compound, system, functional, remark, WF [eV]
InNbS3, "sheet, -0.75% biaxial strain in its plane", PBEsol+SOC, doubtful, 4.34
TaMoSe₄, "atomically thin sheet, +3% uniaxial strain in its plane, at right angles to a shortest lattice vector, other dimensions held", rev-vdW-DF2, -, 5.67
ZrSeTe, "atomically thin sheet, -0.8% uniaxial strain in its plane, at right angles to a shortest lattice vector", PBE, doubtful, 4.93
HfMoSe₁₀, atomically thin sheet, PBEsol, doubtful, 4.44
Sc₄COCl₄, atomically thin sheet, r2SCAN, -, 4.32
NaGaSSe, "atomically thin sheet, on the lattice of InGaSSe", PBE, doubtful, 5.46
Ta2PdS6, "sheet, +0.8% biaxial strain in its plane", LDA, -, 5.74
ZnSiTe₃, atomically thin sheet, LDA, doubtful, 4.98